Simulation summary

When Cs1 In9 Ir2 (P6/mmm) is calculated with r2SCAN, the resistivity at 300 K of a square wire 8 nm wide in r2SCAN is 27.9 μΩ cm. When Al3 Pd2 Y1 (P6/mmm) is calculated with r2SCAN, the resistivity at 300 K of a square wire 8 nm wide in r2SCAN is 21.2 μΩ cm. We ran r2SCAN on B4 Hf2 Hg1 Zr1 (P-6m2) and found that its resistivity at 300 K of a square wire 8 nm wide in r2SCAN is 16.6 μΩ cm. When Al1 N3 Ti4 (P-6m2) is calculated with r2SCAN, the resistivity at 300 K of a square wire 8 nm wide in r2SCAN is 83.9 μΩ cm. When In1 N1 Y3 (Pm-3m) is calculated with r2SCAN, the resistivity at 300 K of a square wire 8 nm wide in r2SCAN is 54.3 μΩ cm. When lanthanum monoiodide (R-3m) is calculated with r2SCAN, the resistivity at 300 K of a square wire 8 nm wide in r2SCAN is 42.7 μΩ cm. When Li1 Pt1 Te1 (F-43m) is calculated with r2SCAN, the resistivity at 300 K of a square wire 8 nm wide in r2SCAN is 34.0 μΩ cm. When CaNiGeH (P4/nmm) is calculated with r2SCAN, the resistivity at 300 K of a square wire 8 nm wide in r2SCAN is 27.6 μΩ cm. When rock-salt niobium carbide (Fm-3m) is calculated with r2SCAN, the resistivity at 300 K of a square wire 8 nm wide in r2SCAN is 28.3 μΩ cm. We ran r2SCAN on Cu2 Li1 P2 (I4/mmm) and found that its resistivity at 300 K of a square wire 8 nm wide in r2SCAN is 26.6 μΩ cm. When Ga1 Li2 Ni1 (F-43m) is calculated with r2SCAN, the resistivity at 300 K of a square wire 8 nm wide in r2SCAN is 19.1 μΩ cm. When H1 Sc1 Si1 (Cmcm) is calculated with r2SCAN, the resistivity at 300 K of a square wire 8 nm wide in r2SCAN is 33.9 μΩ cm. We ran r2SCAN on D022 TaPt3 and found that its resistivity at 300 K of a square wire 8 nm wide in r2SCAN is 21.7 μΩ cm. When B2 nickel monoaluminide (Pm-3m) is calculated with r2SCAN, the resistivity at 300 K of a square wire 8 nm wide in r2SCAN is 15.1 μΩ cm. When Ac1 P2 Th1 (R-3m) is calculated with r2SCAN, the resistivity at 300 K of a square wire 8 nm wide in r2SCAN is 42.0 μΩ cm. When C2 Co1 Th1 (Amm2) is calculated with r2SCAN, the resistivity at 300 K of a square wire 8 nm wide in r2SCAN is 79.8 μΩ cm.